* cubic La6Si2ON (Fm-3m, no. 225): DFT-r2SCAN λ at the reflectance dip 440 nm, reflectance at the dip 43 %
* tetragonal BaCa2LaPd (P4/mmm, no. 123): DFT-r2SCAN λ at the reflectance dip 650 nm, reflectance at the dip 54 %